Computed values

Si, defect pair of a single vacancy and substitutional S, charge -1, spin 1/2, about Cs symmetry, nucleus: Si with 4 Si at 2.36 Å, 4.09 Å from the atom with the most spin, mean of 2 alike; r²SCAN on HSE06 geometries (remark: sensitive to the k-mesh; the isotropic part lacks core polarization); isotropic ²⁹Si hyperfine coupling a: -19.2 MHz; axial ²⁹Si hyperfine coupling b (A∥ = a + 2b): -2.02 MHz
4H-SiC (P63mc), interstitial H next to interstitial N, 4H polytype, charge +1, spin 1/2, about Cs symmetry, nucleus: Si with 1 N at 1.75 Å and 3 C at 1.84 to 1.88 Å, 1.75 Å from the atom with the most spin; r²SCAN on HSE06 geometries (remark: the isotropic part lacks core polarization); isotropic ²⁹Si hyperfine coupling a: 16.8 MHz; axial ²⁹Si hyperfine coupling b (A∥ = a + 2b): 0.37 MHz